Computed values

Mo₃ZrSe₈ in P3̄m1, no. 164, using the Hf₃ZrSe₈ cell parameters by r²SCAN+rVV10 -> mean distance to the nearest neighbour 2.630 Å, mean distance from the Mo site to its 6 nearest neighbours 2.610 Å
Cs2VMnF6 in Fm-3m, on the lattice of Rb2VMnF6 by HSE -> mean distance to the nearest neighbour 2.279 Å, mean distance from the Cs site to its 12 nearest neighbours 2.990 Å
BaPb₃S₄ in Cmmm, no. 65, +1.6% axial strain along [010] at fixed cross-section by r²SCAN -> mean distance to the nearest neighbour 3.031 Å, shortest distance from Pb to its first shell of neighbours 2.993 Å, longest distance from Pb to its first shell of neighbours 3.092 Å
LiBaN in P4₂/mmc, no. 131, using the LiSrN cell parameters by r²SCAN -> mean distance to the nearest neighbour 2.187 Å, mean distance from the Ba site to its 4 nearest neighbours 2.637 Å
YNiB₂ in Amm2, no. 38, +2.25% axial strain along [100] at fixed cross-section by r²SCAN -> mean distance to the nearest neighbour 1.976 Å, shortest distance from Y to its first shell of neighbours 2.750 Å, longest distance from Y to its first shell of neighbours 3.165 Å
Mo₂RhCu in Pmmm, no. 47, using the Mo₂RhPt cell parameters by r²SCAN -> mean distance to the nearest neighbour 2.699 Å, mean distance from the Cu site to its 12 nearest neighbours 2.752 Å
Sr₂NiCu in R3m, no. 160, using the Sr₂AuCu cell parameters by r²SCAN -> mean distance to the nearest neighbour 2.887 Å, mean distance from the Ni site to its 3 nearest neighbours 2.587 Å
BaAu₂HfSe₃S in P1, no. 1, using the BaAg₂HfSe₃S cell parameters by GGA-PBEsol -> mean distance to the nearest neighbour 2.538 Å, mean distance from the Au site to its first shell of neighbours 2.799 Å
CdGaAlSe₃Te in P1, no. 1, using the CdInAlSe₃Te cell parameters by r²SCAN -> mean distance to the nearest neighbour 2.500 Å, mean distance from the Ga site to its 4 nearest neighbours 2.503 Å
PdNiTe₄ in P2/m, no. 10, +6.75% [001]/[010] shear strain by r²SCAN+D3(BJ) -> mean distance to the nearest neighbour 2.602 Å, shortest distance from Pd to its first shell of neighbours 2.664 Å, longest distance from Pd to its first shell of neighbours 2.718 Å
Ba2TiPtO6 in Fm-3m, on the lattice of Ba2ZrPtO6 by r²SCAN -> mean distance to the nearest neighbour 2.205 Å, mean distance from the Ti site to its 6 nearest neighbours 2.023 Å
SrMn₂NAs in Cmcm, no. 63, using the CaMn₂NAs cell parameters by GGA-PBEsol -> mean distance to the nearest neighbour 2.068 Å, mean distance from the Sr site to its 4 nearest neighbours 2.584 Å
MgCd₂Se₃ in P3̄m1, no. 164, using the MgCd₂S₃ cell parameters by r²SCAN -> mean distance to the nearest neighbour 2.673 Å, mean distance from the Se site to its 6 nearest neighbours 2.689 Å
HfCuNi in I4mm, no. 107, using the HfPdNi cell parameters by r²SCAN -> mean distance to the nearest neighbour 2.695 Å, mean distance from the Cu site to its 10 nearest neighbours 2.758 Å
Sr2GeO4 in Ama2, -3% biaxial strain in the (010) plane, other dimensions held by r²SCAN -> mean distance to the nearest neighbour 1.919 Å, shortest distance from O to its first shell of neighbours 1.743 Å, longest distance from O to its first shell of neighbours 1.756 Å
Zr4W4Al3Ga in Amm2, on the lattice of Zr4Nb4Al3Ga by GGA-PBEsol -> mean distance to the nearest neighbour 2.764 Å, mean distance from the W site to its 8 nearest neighbours 2.745 Å
BaAg2SnS2Se2 in C2, +2% biaxial strain in the (001) plane, other dimensions held by HSE -> mean distance to the nearest neighbour 2.584 Å, shortest distance from Ag to its first shell of neighbours 2.470 Å, longest distance from Ag to its first shell of neighbours 3.147 Å
BaNi₂Al₂ in C2/m, no. 12, using the BaNi₂Ga₂ cell parameters by r²SCAN -> mean distance to the nearest neighbour 2.529 Å, mean distance from the Al site to its 4 nearest neighbours 2.358 Å
Ge₅Si in I4̄m2, no. 119, under biaxial strain of +1.6% in the (001) plane, other dimensions fixed by HSE -> mean distance to the nearest neighbour 2.456 Å, shortest distance from Ge to its first shell of neighbours 2.439 Å, longest distance from Ge to its first shell of neighbours 2.477 Å
HfTiSi in P4/nmm, no. 129, +2.4% axial strain along [110] at fixed cross-section by r²SCAN -> mean distance to the nearest neighbour 2.696 Å, shortest distance from Hf to its first shell of neighbours 2.751 Å, longest distance from Hf to its first shell of neighbours 2.812 Å
AuCu₃Zn₄ in P4/mmm, no. 123, +4.5% [100]/[001] shear strain by r²SCAN -> mean distance to the nearest neighbour 2.539 Å, shortest distance from Zn to its first shell of neighbours 2.503 Å, longest distance from Zn to its first shell of neighbours 3.341 Å
Ga₂Al₃P₃As₂ in Imm2, no. 44, using the Ga₂Al₃P₃Sb₂ cell parameters by r²SCAN -> mean distance to the nearest neighbour 2.464 Å, mean distance from the As site to its 4 nearest neighbours 2.524 Å
AgHg₂GaTe₄ in I4̄2m, no. 121, under biaxial strain of +2.4% in the (001) plane, other dimensions fixed by r²SCAN -> mean distance to the nearest neighbour 2.754 Å, shortest distance from Te to its first shell of neighbours 2.681 Å, longest distance from Te to its first shell of neighbours 2.885 Å
InGa5As6 in Pmm2, on the lattice of InGa5P6 by r²SCAN -> mean distance to the nearest neighbour 2.376 Å, mean distance from the As site to its 4 nearest neighbours 2.395 Å
MgCu4Sn in F-43m, +2% biaxial strain in the (001) plane, other dimensions held by r²SCAN -> mean distance to the nearest neighbour 2.628 Å, shortest distance from Mg to its first shell of neighbours 2.911 Å, longest distance from Mg to its first shell of neighbours 3.067 Å
C15 TaV₂, under biaxial strain of +1.6% in the (111) plane, other dimensions fixed by r²SCAN -> mean distance to the nearest neighbour 2.667 Å, shortest distance from Ta to its first shell of neighbours 2.954 Å, longest distance from Ta to its first shell of neighbours 3.117 Å
PtRhCuAl₃ in Pmm2, no. 25, using the PtAgCuAl₃ cell parameters by r²SCAN -> mean distance to the nearest neighbour 2.518 Å, mean distance from the Rh site to its 10 nearest neighbours 2.803 Å
indium bismuthide in P4/nmm, no. 129, +2.25% [100]/[001] shear strain by GGA-PBEsol -> mean distance to the nearest neighbour 3.114 Å, shortest distance from In to its first shell of neighbours 3.114 Å, longest distance from In to its first shell of neighbours 3.867 Å
SiIn in Cm, no. 8, using the SiSn cell parameters by GGA-PBEsol -> mean distance to the nearest neighbour 2.617 Å, mean distance from the In site to its first shell of neighbours 3.000 Å
WVS₃Se in P3m1, no. 156, under biaxial strain of +1.5% in the (0001) plane, other dimensions fixed by r²SCAN+D3(BJ) -> mean distance to the nearest neighbour 2.414 Å, shortest distance from V to its first shell of neighbours 2.376 Å, longest distance from V to its first shell of neighbours 2.379 Å
BaPbS₂ in Pm, no. 6, using the BaSnS₂ cell parameters by r²SCAN -> mean distance to the nearest neighbour 2.774 Å, mean distance from the Pb site to its 3 nearest neighbours 2.727 Å
ZnIn3SbTe4 in P1, on the lattice of ZnIn3AsTe4 by HSE -> mean distance to the nearest neighbour 2.708 Å, mean distance from the Sb site to its 4 nearest neighbours 2.741 Å